Within r2SCAN+rVV10, I4/mmm In(101)/Fm$\bar{3}$m NaCl(100) is found to have a shortest distance across the interface of 3.36 Å and an interface dipole of 0.642 eV.

Within r2SCAN+rVV10 with HSE06 band edges, 4H SiC(0001)A with a P6$_{3}$mc AlN(0001)B overlayer, fit 3 is found to have a barrier height for holes going from AlN to SiC of -2.46 eV and a barrier height for electrons going from SiC to AlN of 0.0410 eV.

F$\bar{4}$3m CuCl(110) with a P$\bar{3}$m1 MgCl$_{2}$(0001) overlayer was studied in r2SCAN+rVV10 with HSE06 band edges, where its barrier height for holes going from MgCl$_{2}$ to CuCl equals -2.99 eV and its barrier height for electrons going from CuCl to MgCl$_{2}$ equals 1.64 eV.

Within r2SCAN+rVV10, Pm$\bar{3}$m LuPd(100)/Fm$\bar{3}$m NaF(100) is found to have a shortest distance across the interface of 2.60 Å and an interface dipole of 1.36 eV.

Within r2SCAN+rVV10, P4$_{2}$/mnm IrO$_{2}$(100)/P6$_{3}$/mmc V$_{2}$AlC(0001) is found to have a work per unit area to separate the interface into two free surfaces of 5.69 J/m2, a shortest distance across the interface of 1.85 Å and a work function of IrO$_{2}$ minus that of V$_{2}$AlC of 1.21 eV.

Within r2SCAN+rVV10, P63/mmc Zr(0001) on Fm-3m Pt(111) is found to have a work per unit area to separate the interface into two free surfaces of 5.85 J/m2, a shortest distance across the interface of 2.54 Å and a work function of Zr minus that of Pt of -1.46 eV.

Within HSE06 + spin-orbit coupling, a Ga$_{0.375}$Al$_{0.625}$N/AlN heterostructure, pseudomorphic on Al$_{0.875}$Ga$_{0.125}$N(10$\bar{1}$0) (remark: this method failed a lab check: barrier for holes) is found to have a barrier height for holes going from Ga0.375Al0.625N to AlN of 0.373 eV.

CsRb$_{2}$YNb$_{2}$O$_{8}$ in P$\bar{3}$m1 was studied in DFT-r2SCAN, where its strain ε of the best symmetry-retaining coincidence lattice with 4H-SiC(0001) equals 1.1 %, its minimum coincidence cell area A$_{min}$ on 4H-SiC(0001) for a misfit of at most 2% equals 33 Å², its in-plane strain for the best simple match to a 4H-SiC(0001) substrate without symmetry breaking equals 1.1 % and its misfit strain for the best simple match to 4H-SiC(0001) equals 1.1 %.